Calculated properties

- amorphous SiO2 with 4.1 OH per nm², Cl atom (in a molecule with no bond to the surface; bonded to W; one of 6 alike) of intact adsorbed WCl6, coverage 0.69 per nm²: r2SCAN ΔSCF on r2SCAN+rVV10 geometries (remark: not checked against measurements; one small patch, and a learned potential made the glass; the surface is metastable, as it has a lower form) initial-state part of the Cl 2p3/2 shift (relative to Cl bonded to W in gaseous WCl6) 0.29 eV
- adsorbate-free Ir (111) facet, C atom (in C2H5Ga; bonded to 3 H and C) of reacted GaEt3 (split into C2H5Ga (on Ir) and 2 × C2H5 (on Ir)), surface coverage 0.98 nm⁻²: PBEsol ΔSCF on r2SCAN+rVV10 geometries (remark: its lab check passed, but had no case like this; other products may be lower; a charge-transfer final state, so the main line may lie higher) core-level C 1s binding energy (from the Fermi level, calibrated to one measured line) 284.47 eV
- H-covered Ge(100)-(2×1) at 1 ML (one H per dimer atom), reaction Ge-H* + Ti(OiPr)4 → Ge-OiPr* + TiH(OiPr)3 (ligand's swap with surface hydrogen), 1.28 nm² surface cell: RPBE//r2SCAN+rVV10 (remark: not checked against measurements) adsorption energy before reaction (negative if bound) 0.51 eV, reaction energy (from the separated reactants to the separated products) 1.25 eV, reaction energy (from the separated reactants to the separated products, at the best site found) 1.35 eV, reaction energy (from the separated reactants to the adsorbed products, before desorption) 2.40 eV, desorption energy of the gaseous product -1.15 eV
- an extra Ir atom in amorphous SiO2 with one OH group to six Si, mean over cells' lowest sites: PBEsol on r2SCAN geometries (remark: not checked against measurements; the glass is a bond-switching model; inside a band) transition level above valence band (+3/+2) -0.26 eV
- rearranged form of amorphous HfO2 with F, then modified (O replaced by 2 F: 1.7 per nm²), recoil ejection of HfF from the surface, kick along the outward normal to the group HfF as a whole, which has 1 Hf-O and 6 Hf-F bonds to the surface and whose Hf lies 1.76 Å below the highest atom, 1.19 nm² cell at 0 K, one trajectory after a recoil of 16.27 eV, the departing fragment being the kicked atoms with any ligands that hung on them, less any that have broken away: r2SCAN molecular dynamics (remark: may be off, as the trajectory didn't conserve energy well; a learned potential made the glass) greatest force pulling the departing fragment back 7.97 eV/Å, rise of the departing fragment at the greatest force 1.48 Å
- thermal ALD of Ni on Ni(111) from Ni(CO)4, then CH3CH(CH3)OH, doses: 10 Pa for 2 s then 100 Pa for 10 s, with 5 s purges: a mean-field microkinetic model on rev-vdW-DF2 (worse than guessing on published processes) (remark: this model missed its lab check; may miss an oxide, with no Hubbard U; the model has no sink for the precursor's carbon, so any that stays limits growth; unlimited, CVD-like growth from an endless supply of gas, with solid C favoured) net Ni growth per cycle (100 °C) 3.4 atoms/nm², net Ni growth per cycle (200 °C) 2200 atoms/nm², net Ni growth per cycle (300 °C) 100000 atoms/nm², net Ni growth per cycle (400 °C) 160000 atoms/nm²
- amorphous In-Ga-Zn oxide (In:Ga:Zn = 4:1:1), In atom (bonded to 4 O and 1 H; to 5 O without the defect; 1.87 Å from the defect) at an O vacancy holding one H (charge -1; as H on metal; the missing O was bonded to 2 In, 1 Ga and 1 Zn; nearest metals In at 1.7 Å, Ga at 1.8 Å, Zn at 2.3 Å, In at 2.5 Å and Zn at 3.8 Å): LAK on r2SCAN geometries (remark: such values missed their lab check, which had only other elements; a learned potential made the glass; metals trap two of the electrons, and in HSE06 such forms are almost never as stable as charge +1) quadrupole coupling C_Q of ¹¹⁵In 295 MHz
- adsorbate-free monoclinic WO$_{3}$(001) surface, ordered monolayer of the phosphonic acid C6H2F5O3P (R-PO(OH)2 → RPO3H* + H*, R = pentafluorophenyl, H* on a surface anion), grafting density 3.69 molecules/nm², 2 per simulation cell: optB88-vdW on rev-vdW-DF2 geometries (remark: not checked against measurements; protons moved, so the layer isn't quite the equation's product) reaction energy per molecule (from the uncoated surface and the gas, negative if favourable) -2.54 eV